{"formula": "MoCo", "sg": "P4/mmm, no. 123", "xc": "rVV10", "Fermi-surface average of vF [10⁵ m/s]": 5.434}
{"formula": "chromium sulfur bromide", "sg": "Pmmn, no. 59", "case": "sheet, 2-layer", "xc": "rev-vdW-DF2", "E_vac − E_CBM [eV]": 5.55}